Simulation summary

crystal & space group & case & theory & remark & result \\
\hline
Al4TeSeS2 & No. 156 & ordered P3m1 structure with 12% unlike-atom pairs & PBEsol+D3(BJ) & doubtful: it includes the strain energy of another functional's geometry & energy relative to the P3m1 ordering with 25% unlike pairs -0.231 meV/atom \\
HfSnSiGeO8 & No. 44 & - & DFT-PBE & doubtful: it includes the strain energy of another functional's geometry & enthalpy of formation -2.13 eV per atom \\
SnSi3O8 & No. 12 & +1% biaxial strain parallel to (100), zero out-of-plane strain & WC & - & CBM effective mass 0.36 m_0 \\
TiNbSi2 & No. 123 & - & LDA (VWN)+SOC & - & density of states N(E) averaged over approximately EF ± 0.2 eV 0.637 states/eV per atom; Fermi-surface average of vF 3.661 10⁵ m/s \\